First-principles data

oxygen vacancy near the interface of a HfO2/SiO2 bilayer on (001)-oriented Si0.75Ge0.25 strained to the lattice parameter of Si, 0.7 Å into the amorphous SiO2 from interface 1, the upper (001) face of Si0.75Ge0.25 against SiO2, total charge 0, reaction: Si-Si + H2O → Si-OH + H-Si / HISS + transition-state theory with a kT/h prefactor (remark: one path at one site in one model; not checked against measurements) / log10(k_f/s⁻¹) with zero-point energy correction at 125 °C 3.6 / log10(k_f/s⁻¹) with zero-point energy correction at 400 °C 7.7 / zero-point-corrected log10 of the reverse reaction rate in s⁻¹ at 125 °C -17.5 / zero-point-corrected log10 of the reverse reaction rate in s⁻¹ at 400 °C -4.8
Br-terminated Si(100)-(2×1) (one Br per dimer atom), recoil ejection of Si from the surface, Si given momentum along the outward surface normal, 4 Si-Si bonds to the rest of the surface, Δz = 3.31 Å below the highest atom, 1.18 nm² cell, 0 K / r2SCAN molecular dynamics (remark: this method missed its lab check on differences between elements' cohesive energies; it probably has to squeeze past another atom; a weaker kick sends it skimming sideways, and might free it in the end) / minimum recoil energy for ejection 17.1 eV / ratio of the recoil energy threshold to the removal energy with atoms held fixed 1.93